DFT results

In experiments on NiAl (CsCl structure, Pm-3m) at ambient pressure, the band gap is 0 eV (metallic, no gap). SCAN gives B2 NiAl (Pm-3m) (at 5 GPa) a computed energy gap of 0.0 eV.
PBE0 predicts that CaZrAg2Pb2 (P-62m) (pressure: 4 GPa) has a computed energy gap of 0.8 eV.